According to HSE06 on r2SCAN geometries, a Zn atom (bonded to 4 O; 3.48 Å from the defect) at an O vacancy holding one H (charge -1; as H on metal; the missing O was bonded to 1 In, 1 Ga and 2 Zn; nearest metals Zn at 1.6 Å, Zn at 1.9 Å, Ga at 2.2 Å, In at 2.6 Å and Ga at 3.0 Å) in a-InGaZnO$_{4}$ (cooling rate 3 K/ps) (remark: such values missed their lab check; a learned potential made the glass; metals trap two of the electrons, and in HSE06 such forms are almost never as stable as charge +1) has a ⁶⁷Zn quadrupolar coupling constant C_Q of 24.1 MHz.